Calculated properties

Q: What does LDA give for Ti₄GaC₂Se (space group P-6m2, no. 187)?
A: The density of states within about 0.2 eV of the Fermi energy is 0.263 states/eV per atom.

Q: What does r2SCAN+SOC give for purple gold (AuAl₂) (biaxially strained by +1.2% in the (001) plane)?
A: The density of states within about 0.2 eV of the Fermi energy is 0.287 states/eV per atom and the Fermi-surface average of v_F is 10.62 10⁵ m/s.

Q: What does optB88-vdW give for Mg₄IrCuIn₂ (space group P-6m2, no. 187)?
A: The density of states within about 0.2 eV of the Fermi energy is 0.373 states/eV per atom.

Q: What does HISS give for RhCu2Al (space group P4mm)?
A: The density of states within about 0.2 eV of the Fermi energy is 0.226 states/eV per atom and the Fermi-surface average of v_F is 8.110 10⁵ m/s.

Q: What does r2SCAN give for Ca₂RhCuGa (space group Imm2, no. 44) (at 2 GPa)?
A: The density of states within about 0.2 eV of the Fermi energy is 0.476 states/eV per atom.

Task: estimate the r2SCAN result for GeSn (space group P-6m2, no. 187).
Answer: density of states within about 0.2 eV of the Fermi energy 0.025 states/eV per atom

Q: What does HSE06 give for Mg₂Pd₃Sn (space group P-3m1, no. 164)?
A: The density of states within about 0.2 eV of the Fermi energy is 0.307 states/eV per atom.

Task: estimate the TPSS result for Ti₂AgAl₃ (space group Cmmm, no. 65) (biaxially strained by -1.5% in the (010) plane).
Answer: density of states within about 0.2 eV of the Fermi energy 0.485 states/eV per atom

Q: What does r2SCAN give for MnCoP₄ (space group P2/m, no. 10)?
A: The density of states within about 0.2 eV of the Fermi energy is 0.146 states/eV per atom, the spin polarisation near the Fermi level is -36.09 % and the maximum atom-resolved spin moment is 0.706 μB.

Q: What does vdW-DF3-opt2 give for Hf₂VMo₂ (space group R-3m, no. 166) (uniaxial strain ε = +1.2% along [11-20])?
A: The density of states within about 0.2 eV of the Fermi energy is 1.118 states/eV per atom.

Q: What does BEEF-vdW give for MoN (space group P63/mmc) (-0.75% uniaxial strain along [0001])?
A: The density of states within about 0.2 eV of the Fermi energy is 0.401 states/eV per atom, the strain energy E_s is 1.250 meV atom⁻¹ and the applied uniaxial stress (σ > 0 for tension) is -4.956 GPa.

Task: estimate the PBEsol result for Ti₃Co₂Cu (space group P-3m1, no. 164).
Answer: density of states within about 0.2 eV of the Fermi energy 1.052 states/eV per atom, spin polarisation near the Fermi level 18.76 %, shear modulus (VRH average) 47.72 GPa, polycrystalline Young's modulus (Hill) 131.1 GPa, elastic stiffness coefficient c11 244.9 GPa and elastic stiffness coefficient c12 143.5 GPa

Task: estimate the TASK result for Sn2Pb2CGe3 (space group Pmm2).
Answer: density of states within about 0.2 eV of the Fermi energy 0.132 states/eV per atom

Task: estimate the HISS result for Ta₃Ru (space group Pm-3n, no. 223).
Answer: density of states within about 0.2 eV of the Fermi energy 0.537 states/eV per atom

Task: estimate the rSCAN result for Zr₃Sn (space group Pm-3m, no. 221).
Answer: density of states within about 0.2 eV of the Fermi energy 1.107 states/eV per atom and Fermi-surface average of v_F 3.077 10⁵ m/s

Q: What does r2SCAN give for PdAu₂In (space group P4/mmm, no. 123)?
A: The density of states within about 0.2 eV of the Fermi energy is 0.400 states/eV per atom, the Fermi-surface average of v_F is 7.557 10⁵ m/s, the shear modulus (VRH average) is 27.11 GPa, the polycrystalline Young's modulus (Hill) is 76.51 GPa, the elastic stiffness coefficient c11 is 167.6 GPa and the elastic stiffness coefficient c12 is 126.8 GPa.

Task: estimate the LDA result for HfNbSe₃Te (space group P3m1, no. 156).
Answer: density of states within about 0.2 eV of the Fermi energy 0.542 states/eV per atom

Task: estimate the WC result for RhAu (space group I4₁/amd, no. 141) (in the unit cell of RhPt).
Answer: density of states within about 0.2 eV of the Fermi energy 1.431 states/eV per atom, Fermi-surface average of v_F 2.713 10⁵ m/s, spin polarisation near the Fermi level 3.52 % and maximum atom-resolved spin moment 0.541 μB

Q: What does PBEsol give for SrMg2InZn (space group I4mm)?
A: The density of states within about 0.2 eV of the Fermi energy is 0.610 states/eV per atom, the shear modulus (VRH average) is 13.23 GPa, the polycrystalline Young's modulus (Hill) is 35.66 GPa, the elastic stiffness coefficient c11 is 41.63 GPa, the elastic stiffness coefficient c12 is 37.67 GPa and the elastic stiffness coefficient c13 is 34.38 GPa.

Task: estimate the LDA result for HfV₃Si₂C₂ (space group P3m1, no. 156).
Answer: density of states within about 0.2 eV of the Fermi energy 0.542 states/eV per atom

Q: What does LDA give for V₄InSnC₂ (space group P-6m2, no. 187)?
A: The density of states within about 0.2 eV of the Fermi energy is 0.691 states/eV per atom.

Q: What does HSE06 give for Ti₂InN MAX phase?
A: The density of states within about 0.2 eV of the Fermi energy is 0.399 states/eV per atom.

Task: estimate the BEEF-vdW result for DyTi₂Co₂ (space group I4/mmm, no. 139) (remark: doubtful: the run may have ended in a false, metastable or unconverged electronic or spin state).
Answer: density of states within about 0.2 eV of the Fermi energy 1.850 states/eV per atom, spin polarisation near the Fermi level -54.30 % and maximum atom-resolved spin moment 4.626 μB

Task: estimate the PBEsol result for Cu₂Co₂PtNi (space group P4/mmm, no. 123) (biaxially strained by -0.5% in the (001) plane).
Answer: density of states within about 0.2 eV of the Fermi energy 1.108 states/eV per atom, spin polarisation near the Fermi level -67.06 %, maximum atom-resolved spin moment 1.716 μB, strain energy E_s 0.348 meV atom⁻¹ and average in-plane stress (σ_xx + σ_yy)/2 (tensile > 0) -1.147 GPa

Q: What does LDA give for NbCuSe2 (space group P63mc)?
A: The density of states within about 0.2 eV of the Fermi energy is 0.077 states/eV per atom.

Q: What does rSCAN give for SnSi3Ge4 (space group P3m1) (at 1 GPa)?
A: The density of states within about 0.2 eV of the Fermi energy is 0.075 states/eV per atom.

Task: estimate the r2SCAN result for VNi₅ (space group P-62m, no. 189).
Answer: density of states within about 0.2 eV of the Fermi energy 1.024 states/eV per atom

Task: estimate the HSE06 result for TiNi2 (space group Cmcm) (-1% uniaxial strain along [010]) (remark: doubtful: the average over energy may be far from the value at the Fermi level itself, and can even change the other way).
Answer: density of states within about 0.2 eV of the Fermi energy 0.491 states/eV per atom

Task: estimate the HSEsol+SOC result for Nb2PtNi (space group P4/mmm).
Answer: density of states within about 0.2 eV of the Fermi energy 0.494 states/eV per atom

Task: estimate the MS0 result for HfNiCuIn (space group F-43m, no. 216) (-3% biaxial strain in (001), no Poisson relaxation).
Answer: density of states within about 0.2 eV of the Fermi energy 0.372 states/eV per atom, Fermi-surface average of v_F 4.694 10⁵ m/s, strain energy E_s 31.59 meV atom⁻¹ and average in-plane stress (σ_xx + σ_yy)/2 (tensile > 0) -11.46 GPa

Q: What does r2SCAN give for Ta4CO (space group C2/m) (on the lattice of Ta4CN)?
A: The density of states within about 0.2 eV of the Fermi energy is 0.444 states/eV per atom.

Q: What does HSE06 give for CuNiGaAl (space group P4mm, no. 99) (in the unit cell of PdNiGaAl)?
A: The density of states within about 0.2 eV of the Fermi energy is 0.186 states/eV per atom and the Fermi-surface average of v_F is 11.31 10⁵ m/s.